DFT results

ZnLaPO [#166], at 600 K; r²SCAN; third-order anharmonic force in classically sampled thermal configurations as a percent of the harmonic force: 25; 4ph percentage of the scattering rate of heat-carrying modes: 11; 100 × κ_C/(κ_P + κ_C): 6